First-principles data

| compound | case | method | work function [eV] |
|---|---|---|---|
| Sr2Pd2Bi3 | (100)-cut slab, thickness ≈ 11 Å, indices referred to the ordered cell, P substituted for the outermost Bi | DFT-PBEsol | 3.02 |